DFT results

clean (010)-oriented NiSi surface (Pnma convention, b shorter than a and c), surface Si atom (bonded to 4 Ni and Si, and to N of the adsorbate; 0.1 Å above the adsorbate-free surface's top heavy atom; one of 2 alike) beside intact adsorbed Hf(NMe2)4, θ = 0.44 nm⁻²
functional: r2SCAN+rVV10
remark: the thin slab distorts; the surface is metastable, as it has a lower form; partly dissociated, with a bond stretched by over 18%
shortest bond length Si-Ni: 2.27 Å
longest bond length Si-Ni: 2.41 Å
bond length Si-Si: 2.48 Å
bond length Si-N (to the adsorbate): 1.86 Å